Calculations on the (001) SrNi<sub>2</sub>In<sub>2</sub> surface [#12] (9.6 Å slab) with r²SCAN-L (remark: doubtful: it includes the strain energy of another functional's geometry) yield a surface energy γ of 0.96 J/m².